Simulation summary

Hf2Ti2SSe7 (space group P3m1) by r2SCAN+D3(BJ) -> ΔH_f -1.45 eV per atom